Compound; Symmetry; Case; Theory; Cleavage energy Ecl [J/m2]
ordered Hf0.75Ti0.25S2; R-3m, rhombohedral; atomically thin sheet, 2 layers; HSE06+D3; 0.2